Calculated properties

| Formula | Space group | Theory | Average DOS within approximately ±0.4 eV of the Fermi level [states/eV per atom] | Enthalpy of mixing ΔH_mix from the I4/mmm end members Hf5Zn2Al and Hf5Zn2Ga [meV/atom] |
|---|---|---|---|---|
| AlGaHf10Zn4 | Cmmm, no. 65 | HSE06 | 0.661 | 0.334 |